DFT results

crystal  space group  case  theory  remark  CQ(¹²¹Sb) [MHz]  EFG asymmetry parameter η  atomic spin population (Voronoi partitioning) [electrons]  s contribution to the site's PAW-sphere spin magnetisation [electrons]  p-projected spin magnetization within the atom's PAW sphere [electrons]  d-orbital spin population in the atom's PAW sphere [electrons]
HfSiO4  I41/amd  Sb on Hf's site, charge 0, spin 1/2, about D2d symmetry, nucleus: Sb with 8 O at 2.15 to 2.32 Å, part of the defect and with the most spin  HSE06  this charge is never the stable one  -53.4  0.00  0.355  0.468  -0.005  -0.004